Computed values

In$_2$Ga$_5$P$_7$ (Cm), Hf atom occupying an In lattice site (Hf$_{In}$) (site 2 of 2), site fraction 1/4 by DFT-PBEsol (remark: doubtful: it relaxed to a cell whose proportions differ from the given one's by over 8%) -> energy of substitution 0.30 eV